Compound	Symmetry	Method	Volume [Å³/atom]
Sr₅Ni₂Zn₅	C2/m	r2SCAN	26.7